{"formula": "YAgTe₂", "sg": "P4̄2₁m", "case": "uniaxially strained by -1% along [110]", "xc": "MACE-MPA-0 (machine-learned potential)", "strain energy per atom [meV per atom]": 0.578, "uniaxial stress σ (positive in tension) [GPa]": -0.628}
{"formula": "W₃MoSe₆Te₂", "sg": "Pmm2", "case": "uniaxially strained by -1% along [001]", "xc": "PBE+D3(BJ)", "strain energy per atom [meV per atom]": 1.165, "uniaxial stress σ (positive in tension) [GPa]": -1.731}
{"formula": "BaPbS₂", "sg": "R3̄m", "case": "[112̄0] axis strained by -3%, remaining dimensions unchanged", "xc": "DFT-PBEsol", "strain energy per atom [meV per atom]": 7.585, "uniaxial stress σ (positive in tension) [GPa]": -2.797}
{"formula": "AgAu₂", "sg": "Cmcm", "case": "-1% (001) biaxial strain", "xc": "EAM (force field)", "strain energy per atom [meV per atom]": 1.005, "mean in-plane stress σ_∥ (positive = tensile) [GPa]": -0.988}
{"formula": "In₃AlAs₄", "sg": "Cm", "case": "-1.5% (001) biaxial strain", "xc": "PET-OMAD-S (machine-learned potential)", "strain energy per atom [meV per atom]": 3.366, "mean in-plane stress σ_∥ (positive = tensile) [GPa]": -1.364}
{"formula": "Ga₄Al₃As₇", "sg": "Cm", "case": "(100)-plane biaxial strain: +2.4%, cell clamped out of plane", "xc": "MACE-MPA-0 (machine-learned potential)", "strain energy per atom [meV per atom]": 13.68, "mean in-plane stress σ_∥ (positive = tensile) [GPa]": 3.616}
{"formula": "PtCo7Ge7Si", "sg": "Cm", "case": "-3% biaxial strain in the (010) plane, other dimensions held", "xc": "DFT-PBEsol", "strain energy per atom [meV per atom]": 33.31, "mean in-plane stress σ_∥ (positive = tensile) [GPa]": -14.66}
{"formula": "FePdNiPt", "sg": "P4/mmm", "case": "-1.2% (001) biaxial strain", "xc": "EAM (force field)", "strain energy per atom [meV per atom]": 1.834, "mean in-plane stress σ_∥ (positive = tensile) [GPa]": -1.962}
{"formula": "Cs₂PtC₂", "sg": "P3̄m1", "case": "uniaxially strained by +3% along [0001]", "xc": "SCAN", "strain energy per atom [meV per atom]": 18.64, "uniaxial stress σ (positive in tension) [GPa]": 6.846}
{"formula": "Y₂ScAlN₄", "sg": "R3̄m", "case": "+0.5% (101̄0) biaxial strain", "xc": "DFT-r2SCAN", "strain energy per atom [meV per atom]": 0.703, "mean in-plane stress σ_∥ (positive = tensile) [GPa]": 1.821}
{"formula": "SnPt₂S₃Se₃", "sg": "P3m1", "case": "uniaxially strained by +0.75% along [112̄0]", "xc": "rev-vdW-DF2", "strain energy per atom [meV per atom]": 0.457, "uniaxial stress σ (positive in tension) [GPa]": 0.942}
{"formula": "In₈P₅As₃", "sg": "Pm", "case": "uniaxially strained by +1.6% along [100]", "xc": "GFN1-xTB (tight binding)", "strain energy per atom [meV per atom]": 1.883, "uniaxial stress σ (positive in tension) [GPa]": 1.425}
{"formula": "NbW₂Mo₂", "sg": "Fmmm", "case": "uniaxially strained by +2% along [100]", "xc": "PET-MAD-S 1.6 (machine-learned potential)", "strain energy per atom [meV per atom]": 4.832, "uniaxial stress σ (positive in tension) [GPa]": 4.761}
{"formula": "molybdenum mononitride (MoN)", "sg": "P6₃/mmc", "case": "(0001)-plane biaxial strain: +2%, cell clamped out of plane", "xc": "MACE-MPA-0 (machine-learned potential)", "strain energy per atom [meV per atom]": 21.57, "mean in-plane stress σ_∥ (positive = tensile) [GPa]": 16.38}
{"formula": "Zn5S2Te3", "sg": "R3m", "case": "-2.25% uniaxial strain along [1-100], other dimensions held", "xc": "DFT-PBEsol", "strain energy per atom [meV per atom]": 3.858, "uniaxial stress σ (positive in tension) [GPa]": -2.295}
{"formula": "RbLaS₂", "sg": "R3̄m", "case": "-1% (0001) biaxial strain", "xc": "PET-OMat-S (machine-learned potential)", "strain energy per atom [meV per atom]": 1.596, "mean in-plane stress σ_∥ (positive = tensile) [GPa]": -0.830}
{"formula": "Ge₂BiSbTeSe₄", "sg": "Cm", "case": "-3.6% (100) biaxial strain", "xc": "DFT-PBE", "remark": "doubtful", "strain energy per atom [meV per atom]": 20.09}
{"formula": "YSeH", "sg": "P6̄m2", "case": "uniaxially strained by +2.4% along [112̄0]", "xc": "DFT-PBEsol", "strain energy per atom [meV per atom]": 4.202, "uniaxial stress σ (positive in tension) [GPa]": 3.742}
{"formula": "Sc₂GaY₂N₅", "sg": "I4/mmm", "case": "uniaxially strained by -0.5% along [100]", "xc": "LAK", "strain energy per atom [meV per atom]": 0.314, "uniaxial stress σ (positive in tension) [GPa]": -1.526}
{"formula": "TiSn₂Se₆", "case": "free-standing 2D crystal, uniaxial strain of -3% parallel to the shortest primitive vector", "xc": "DFT-PBE", "strain energy per atom [meV per atom]": 6.854, "uniaxial stress (tension positive) [N/m]": -1.831}
{"formula": "disodium disilicate (Na₂Si₂O₅)", "sg": "P4/mmm", "case": "-0.5% (100) biaxial strain", "xc": "DFT (LDA)", "strain energy per atom [meV per atom]": -0.075, "mean in-plane stress σ_∥ (positive = tensile) [GPa]": 0.061}
{"formula": "TiSiO4", "sg": "P-6m2", "case": "-0.5% uniaxial strain along [11-20]", "xc": "PET-OMat-S (machine-learned potential)", "strain energy per atom [meV per atom]": 0.121, "uniaxial stress σ (positive in tension) [GPa]": -0.383}
{"formula": "CSi₃", "sg": "P3m1", "case": "uniaxially strained by +2.4% along [0001]", "xc": "DFT-PBEsol", "remark": "doubtful", "strain energy per atom [meV per atom]": 4.818}
{"formula": "MnZnSe2", "sg": "C2/m", "case": "+2% biaxial strain in the (001) plane, other dimensions held", "xc": "PET-OMat-S (machine-learned potential)", "strain energy per atom [meV per atom]": 6.870, "mean in-plane stress σ_∥ (positive = tensile) [GPa]": 2.625}
{"formula": "VHfCN", "sg": "R3m", "case": "[11̄00] axis strained by +2%, remaining dimensions unchanged", "xc": "PET-OMat-S (machine-learned potential)", "strain energy per atom [meV per atom]": 5.711, "uniaxial stress σ (positive in tension) [GPa]": 8.613}
{"formula": "TiGeSi", "sg": "F222", "case": "(001)-plane biaxial strain: +1%, cell clamped out of plane", "xc": "MACE-MPA-0 (machine-learned potential)", "strain energy per atom [meV per atom]": 2.983, "mean in-plane stress σ_∥ (positive = tensile) [GPa]": 3.094}
{"formula": "Sr2ZrHfO6", "sg": "I4/m", "case": "+3% biaxial strain in the (110) plane", "xc": "DFT-PBEsol", "strain energy per atom [meV per atom]": 26.70, "mean in-plane stress σ_∥ (positive = tensile) [GPa]": 10.12}
{"formula": "GeSi₂", "sg": "I4̄m2", "case": "+1% (001) biaxial strain", "xc": "SCAN", "strain energy per atom [meV per atom]": 2.172, "mean in-plane stress σ_∥ (positive = tensile) [GPa]": 1.683}
{"formula": "SrCaGa2H2F8", "sg": "I4/mmm", "case": "+1% biaxial strain in the (100) plane", "xc": "PET-OMat-S (machine-learned potential)", "strain energy per atom [meV per atom]": 1.235, "mean in-plane stress σ_∥ (positive = tensile) [GPa]": 1.355}
{"formula": "Ga₃AlO₆", "sg": "Cm", "case": "uniaxially strained by +2% along [001]", "xc": "SevenNet-0+D3(BJ) (machine-learned potential)", "strain energy per atom [meV per atom]": 2.630, "uniaxial stress σ (positive in tension) [GPa]": 4.082}
{"formula": "Hf₂NbO₆", "sg": "P3̄m1", "case": "+1.5% (0001) biaxial strain", "xc": "DFT-r2SCAN", "remark": "doubtful", "strain energy per atom [meV per atom]": 4.401}
{"formula": "WS2", "sg": "P63/mmc", "case": "+4.5% biaxial strain in the (0001) plane", "xc": "PBE+D3(BJ)", "strain energy per atom [meV per atom]": 60.41, "mean in-plane stress σ_∥ (positive = tensile) [GPa]": 11.59}